Simulation summary

| compound | symmetry | system | functional | calculated band gap [eV] |
|---|---|---|---|---|
| monoclinic ordered Ga0.25Sc0.5Al0.25N | P2/m | - | r²SCAN0 | 3.4 |
| tetragonal Ag2ZnSiSe4 | I-4 | uniaxial strain ε = -1% along [100] | PBE0@PBE | 2.4 |